Crystal & Space group & Case & Method & Valence band maximum below the vacuum level [eV] & experiment \\
\hline
SiC (carborundum) & P-6m2 & (11-20) face, slab thickness = 6.2 Å & DFT-PBEsol & 5.2 & SiC (cubic, F-43m): ionisation energy 7 eV (photoemission threshold) \\
MoSe$_2$ (molybdenum(IV) selenide) & - & P$_{Se}$ in a sheet, 7.14% P substitution & DFT-PBE & 5.2 & - \\
ordered Mg$_{0.4}$Zn$_{0.6}$Te & R3m & (010) face, slab thickness = 8.7 Å & PBE+U & 5.6 & - \\
AlYO$_3$ & P3m1 & (11-20) face, slab thickness = 8.3 Å & DFT (LDA) & 4.5 & - \\